calcium- and zirconium-codoped wurtzite GaN, with 16.7% and 16.7% of cation sites occupied, respectively (σ = 0, monodomain, single SQS configuration, Ga32Ca8Zr8N48) was studied in DFT-PBEsol (remark: not checked against measurements), where its elastic constant C11 equals 231 GPa, its elastic constant C12 equals 119 GPa, its elastic constant C13 equals 108 GPa, its elastic constant C33 equals 204 GPa and its elastic constant C44 equals 61 GPa.